Compound  Space group  Case  Method  Remark  Result
Ba2TeS  No. 123  -  PET-OMAD-S+D3(BJ) (machine-learned potential)  -  enthalpy of mixing ΔH_mix from the Fm-3m end members BaTe and BaS 88.73 meV atom⁻¹
RhInTe2  No. 166  on the lattice of AuRhTe2  AM05  -  computed band-gap energy 0.0 eV
AuNaF2  No. 194  -  r2SCANh  -  computed band-gap energy 1.2 eV
BaZrN2  I-42d  -  LDA  doubtful: it includes the strain energy of another functional's geometry  formation enthalpy -1.5 eV atom⁻¹